Calculated properties

crystal; space group; system; theory; remark; result
Si; P63/mmc; slip by 1/3[1-100] on (0001), in the glide set; LDA on r2SCAN geometries; not checked against measurements; "unstable SFE with out-of-plane relaxation only 1784 mJ/m²; GSFE at full slip (normal relaxation only) -26.9 mJ/m²"
BAs; F4̄3m; γ-line for a rigid shift of 1/2[11̄0] on the (110) plane; PBEsol on r2SCAN geometries; not checked against measurements; unstable SFE with out-of-plane relaxation only 4070 mJ/m²
CdTe; F4̄3m; γ-line for a rigid shift of 1/2[11̄0] on the (111) plane, shuffle-set slip; HSE06 on r2SCAN geometries; not checked against measurements; unstable SFE with out-of-plane relaxation only 511 mJ/m²
Be; P6₃/mmc; γ-line for a rigid shift of 1/3[1̄21̄0] on the (101̄1) plane; PBEsol on r2SCAN geometries; not checked against measurements; unstable SFE with both in-plane and out-of-plane relaxation 1623 mJ/m²
MoP; P6̄m2; [0001](011̄0) slip; r2SCAN meta-GGA; not checked against measurements; "unstable SFE with out-of-plane relaxation only 1954 mJ/m²; position of the unstable stacking fault as a fraction of the slip vector (normal relaxation only) 0.5; theoretical shear strength from the maximum slope of the γ-surface slip path, with relaxation only perpendicular to the slip plane 22.14 GPa"
InP; F-43m; slip by 1/2[1-10] on (111), in the glide set; HSE06 on r2SCAN geometries; "not checked against measurements; the cell has little or no gap"; unstable SFE with both in-plane and out-of-plane relaxation 1111 mJ/m²
Ge; Fd3̄m; γ-line for a rigid shift of 1/6[112̄] on the (111) plane, glide set, ε∥ = −2% (biaxial, in the slip plane, tension positive); LDA on r2SCAN geometries; not checked against measurements; "unstable SFE with out-of-plane relaxation only 1608 mJ/m²; GSFE at full slip (normal relaxation only) 54.5 mJ/m²"
Ag₃Sn; Pmmn; [100](010) slip, 2.40 Å separation of the atomic planes across the slip cut, lattice constants a > c > b; r2SCAN meta-GGA; not checked against measurements; "unstable SFE with out-of-plane relaxation only 391 mJ/m²; position of the unstable stacking fault as a fraction of the slip vector (normal relaxation only) 0.27; theoretical shear strength from the maximum slope of the γ-surface slip path, with relaxation only perpendicular to the slip plane 3.87 GPa"
PtAl₂; Fm3̄m; γ-line for a rigid shift of 1/2[11̄0] on the (110) plane, slip between atomic layers separated by 2.09 Å; RPBE on r2SCAN geometries; not checked against measurements; unstable SFE with both in-plane and out-of-plane relaxation 766 mJ/m²
Al₃Sc; Pm3̄m; γ-line for a rigid shift of 1/2[110] on the (001) plane, slip between atomic layers separated by 2.04 Å; PBEsol on r2SCAN geometries; not checked against measurements; "unstable SFE with out-of-plane relaxation only 1081 mJ/m²; GSFE at full slip (normal relaxation only) 335 mJ/m²"
GaN; P63mc; slip by 1/3[-12-10] on (10-10), between atomic planes 1.84 Å apart, with 2×10²⁰ free holes per cm³; r2SCAN meta-GGA; not checked against measurements; "unstable SFE with out-of-plane relaxation only 2529 mJ/m²; position of the unstable stacking fault as a fraction of the slip vector (normal relaxation only) 0.5; theoretical shear strength from the maximum slope of the γ-surface slip path, with relaxation only perpendicular to the slip plane 26.13 GPa"
GaP; F4̄3m; γ-line for a rigid shift of 1/2[11̄0] on the (111) plane, on the shuffle plane, 3% out-of-plane compression, constant-stress work term included; r2SCAN meta-GGA; not checked against measurements; "unstable SFE with both in-plane and out-of-plane relaxation 1442 mJ/m²; normalised shear displacement at the peak of the γ-line, relaxed laterally and along the normal 0.5"
NiSi; Pnma; [010](101) slip, spacing of the two atomic layers either side of the cut: 1.36 Å, lattice constants in the order b < a < c; PBEsol on r2SCAN geometries; not checked against measurements; unstable SFE with out-of-plane relaxation only 1611 mJ/m²
BeSe; F4̄3m; γ-line for a rigid shift of 1/2[11̄0] on the (111) plane, shuffle-set slip; HSE06 on r2SCAN geometries; not checked against measurements; unstable SFE with out-of-plane relaxation only 1470 mJ/m²
TiN; Fm3̄m; γ-line for a rigid shift of 1/2[110] on the (001) plane; RPBE on r2SCAN geometries; not checked against measurements; unstable SFE with out-of-plane relaxation only 2074 mJ/m²
AlSb; F4̄3m; γ-line for a rigid shift of 1/2[11̄0] on the (111) plane, shuffle set, p = 10×10²⁰ cm⁻³; r2SCAN meta-GGA; not checked against measurements; "unstable SFE with out-of-plane relaxation only 939 mJ/m²; position of the unstable stacking fault as a fraction of the slip vector (normal relaxation only) 0.5; theoretical shear strength from the maximum slope of the γ-surface slip path, with relaxation only perpendicular to the slip plane 7.47 GPa"
Cu₃Ge; Pmmn; [100](010) slip, 2.08 Å separation of the atomic planes across the slip cut, lattice constants a > c > b; LDA on r2SCAN geometries; not checked against measurements; unstable SFE with both in-plane and out-of-plane relaxation 439 mJ/m²
InAs; F-43m; slip by 1/2[1-10] on (111), in the shuffle set; LDA on r2SCAN geometries; not checked against measurements; unstable SFE with out-of-plane relaxation only 777 mJ/m²
InN; P6₃mc; [0001](101̄0) slip, slip between atomic layers separated by 2.05 Å; PBEsol on r2SCAN geometries; "not checked against measurements; a relaxation didn't converge; the crystal came apart on this path, so it's no barrier to slip"; unstable SFE with out-of-plane relaxation only 3094 mJ/m²
CoSi2; Fm-3m; slip by 1/2[1-10] on (111), between atomic planes 1.49 Å apart, under 2% compressive biaxial strain in the plane; RPBE on r2SCAN geometries; not checked against measurements; unstable SFE with out-of-plane relaxation only 1907 mJ/m²
TaP; I41md; slip by [010] on (001), between atomic planes 1.90 Å apart; RPBE on r2SCAN geometries; not checked against measurements; unstable SFE with out-of-plane relaxation only 2377 mJ/m²
PdSi; Pnma; slip by [010] on (101), between atomic planes 1.55 Å apart, axes b < a < c; LDA on r2SCAN geometries; not checked against measurements; unstable SFE with out-of-plane relaxation only 1162 mJ/m²
SiC; F4̄3m; γ-line for a rigid shift of 1/6[112̄] on the (111) plane, glide-set plane, n-type with a carrier density of 2×10²⁰ cm^-3; PBEsol on r2SCAN geometries; not checked against measurements; "unstable SFE with out-of-plane relaxation only 2919 mJ/m²; GSFE at full slip (normal relaxation only) 8.4 mJ/m²"
Ti; P6₃/mmc; γ-line for a rigid shift of 1/3[11̄00] on the (0001) plane, normal strain of +3% across the plane (positive = tensile), σ⊥ held at the resulting value and its work included; r2SCAN meta-GGA; "not checked against measurements; a lower, probably false magnetic state was set aside; this method probably overstates the magnetism; the true top may lie between two points"; "unstable SFE with out-of-plane relaxation only 441 mJ/m²; position of the unstable stacking fault as a fraction of the slip vector (normal relaxation only) 0.65; GSFE at full slip (normal relaxation only) 295 mJ/m²"